Crystal & Symmetry & System & Method & Remark & Substitution energy [eV] \\
\hline
WSiC$_2$ & R3m & $\mathrm{Al_{Si}}$, on 1 of 7 sublattice sites & PBE & doubtful: it includes the strain energy of another functional's geometry & -0.04 \\
TiSi$_2$O$_6$ & C2 & $\mathrm{P_{O}}$ (site 3 of 3), on 1 of 24 sublattice sites & PBE & - & 5.99 \\
sodium tin phosphide NaSnP & Cmc2$_1$ & $\mathrm{Si_{P}}$, biaxially strained by +1% in the ordered crystal's own (10-10) plane, 1 out of 8 & PBE & - & 1.56 \\
Ag-Al compound AgAl$_6$ & C2/m & $\mathrm{Mg_{Ag}}$, on 1 of 4 sublattice sites & PBEsol & doubtful & 0.03 \\
CdInAlO4 & Imma & Tl substituting for Cd, 1 in 4 & PBE & - & 1.47 \\
magnesium zinc oxide MgZnO$_2$ & P-6m2 & $\mathrm{Cl_{O}}$ (next to 3 Mg and 2 Zn), on 1 of 16 sublattice sites & SevenNet-l3i5 (machine-learned potential) & - & 3.75 \\
SiGe & P6$_3$mc & $\mathrm{In_{Si}}$ (site 2 of 2), on 1 of 16 sublattice sites & PBEsol & - & 0.89 \\
NbSiC$_2$ & P3m1 & $\mathrm{P_{C}}$ (site 5 of 6), on 1 of 18 sublattice sites & PBE & doubtful: it includes the strain energy of another functional's geometry & -0.03 \\
tantalum niobium carbide TaNbC$_2$ & Pmma & $\mathrm{W_{Nb}}$, on 1 of 8 sublattice sites & PBEsol & - & 1.12 \\
magnesium zinc oxide MgZn$_5$O$_6$ & P3m1 & $\mathrm{Cl_{O}}$ (site 2 of 6), on 1 of 18 sublattice sites & PBEsol & - & 2.29 \\
LiZnN & F-43m & Cd substituting for Li, 1 in 16 & PET-OMAD-S (machine-learned potential) & - & 3.61 \\
yttrium ruthenium silicide YRu$_2$Si$_2$ & I4/mmm & $\mathrm{Al_{Si}}$, on 1 of 10 sublattice sites & rev-vdW-DF2 & doubtful: it includes the strain energy of another functional's geometry & 1.10 \\
gold(I) bromide & - & $\mathrm{S_{Br}}$ in a sheet, on 1 of 18 sublattice sites & PBEsol & - & 0.97 \\
yttrium scandium indium nitride YScIn$_2$N$_4$ & Pmmm & $\mathrm{Mg_{Y}}$, on 1 of 4 sublattice sites & RPBE & doubtful: it includes the strain energy of another functional's geometry & 2.78 \\
calcium cadmium fluoride CaCdF$_4$ & P4/mmm & $\mathrm{Y_{Cd}}$, on 1 of 4 sublattice sites & WC & doubtful: it includes the strain energy of another functional's geometry & -5.48 \\
SrCd & Pm-3m & Ba substituting for Sr, 1 in 16 & PET-MAD-S 1.6 (machine-learned potential) & - & 0.03 \\
Cu4InAu3Sn4 & P4mm & Cd substituting for Au (site 3 of 3), 1 in 6 & PBE+D3(BJ) & doubtful: it includes the strain energy of another functional's geometry & 0.45 \\
sodium telluride & Pnma & $\mathrm{As_{Te}}$, on 1 of 8 sublattice sites & PET-OMat-S (machine-learned potential) & - & 2.23 \\
SnGe$_4$STe$_4$ & Cm & $\mathrm{Bi_{Te}}$ (site 4 of 4), on 1 of 12 sublattice sites & LDA & - & 0.78 \\
yttrium tantalum niobium oxide Y$_2$TaNbO$_8$ & C2 & $\mathrm{Br_{O}}$ (site 1 of 4), on 1 of 16 sublattice sites & PBEsol & - & 5.54 \\
theta-Al2O3 & C2/m & Cl substituting for O (site 2 of 3), 1 in 18 & PBEsol & doubtful & 7.44 \\
NaCl-type yttrium arsenide & - & $\mathrm{Si_{As}}$, on 1 of 16 sublattice sites & PBEsol & - & 2.20 \\
P & - & Si substituting for P in a sheet, 1 in 32 & r2SCAN & - & 1.02 \\
AlBN$_2$ & P3m1 & $\mathrm{Mg_{Al}}$, on 1 of 9 sublattice sites & PBE & - & 3.47 \\
Li-Sc-Ga compound LiSc$_2$Ga$_2$ & P4/mbm & $\mathrm{Hf_{Sc}}$, on 1 of 12 sublattice sites & SevenNet-0 (machine-learned potential) & doubtful: it relaxed to a cell whose proportions differ from the given one's by over 8% & 0.34 \\
beta-GaS & P63/mmc & Se substituting for S, 1 in 16 & rev-vdW-DF2 & - & 0.41 \\
TaSiAs & P4/nmm & $\mathrm{Ga_{Si}}$, on 1 of 8 sublattice sites & AM05 & doubtful: it includes the strain energy of another functional's geometry & 0.53 \\
Hf-Zr-W-Mo compound HfZrWMo$_3$ & R3m & $\mathrm{Re_{Mo}}$, on 1 of 12 sublattice sites & RPBE & doubtful: it includes the strain energy of another functional's geometry & -0.54 \\
Si3C2Ge & Pmm2 & In substituting for Si (site 2 of 4), 1 in 12 & PBEsol & - & 0.13 \\
B2 AlNi & Pm-3m & $\mathrm{Ga_{Al}}$, on 1 of 16 sublattice sites & PET-OMat-S (machine-learned potential) & - & 0.60 \\
barium tantalum titanium oxide Ba$_3$TaTi$_2$O$_9$ & P-3m1 & $\mathrm{As_{O}}$ (next to 2 Ti), on 1 of 18 sublattice sites & r2SCAN & doubtful: it includes the strain energy of another functional's geometry & 7.45 \\
Si2CGe & P3m1 & P substituting for C (site 1 of 2), 1 in 8 & PET-OMAD-S (machine-learned potential) & - & -0.50 \\